Simulation summary

When CsAgBr2 in P4/nmm is calculated with HSE06, the enthalpy of formation is -1.28 eV per atom.

When SnHf2Se3Te3 in P3m1 is calculated with rev-vdW-DF2, the enthalpy of formation is -0.80 eV per atom.

When FeMnV in P4/nmm is calculated with LDA (remark: doubtful: the cell isn't fully relaxed), the enthalpy of formation is -0.12 eV per atom.

When Al4In2LuY in P4/mmm is calculated with MACE-MPA-0 (machine-learned potential), the enthalpy of formation is -0.36 eV per atom.

We ran MACE-MPA-0 (machine-learned potential) on GaIn5N3As3 in Cm and found that its enthalpy of formation is 0.00 eV per atom.

When LaLi2Si2 in P4/mmm is calculated with RPA@r²SCAN, the enthalpy of formation is -0.40 eV per atom.

We ran LDA on VGe2 in P6_222 (remark: doubtful: it includes the strain energy of another functional's geometry) and found that its enthalpy of formation is -0.21 eV per atom.

We ran LDA on InB4P3N2 in R3m (remark: doubtful: it includes the strain energy of another functional's geometry) and found that its enthalpy of formation is -0.29 eV per atom.